Q: What does r2SCAN give for Sc3Li4 (I4/mmm)?
A: The bulk modulus is 29 GPa.

Task: estimate the HSE06 result for NbCo$_4$B$_2$ (Cmmm, no. 65) (ferromagnetic order).
Answer: density of states within about 0.2 eV of the Fermi level 0.301 states/eV per atom, spin polarisation near the Fermi level -23.65 % and largest spin moment on one atom 1.824 μB

Task: estimate the LDA result for MnCo$_2$In$_3$ (P4/mmm, no. 123).
Answer: density of states within about 0.2 eV of the Fermi level 0.868 states/eV per atom, spin polarisation near the Fermi level -31.39 % and largest spin moment on one atom 3.625 μB

Task: estimate the PET-OMat-S (machine-learned potential) result for Ga$_6$AsP$_5$ (C222, no. 21) (+1.6% uniaxial deformation along [010]).
Answer: energy relative to the unstrained cell 1.436 meV/atom and uniaxial stress, positive in tension 1.391 GPa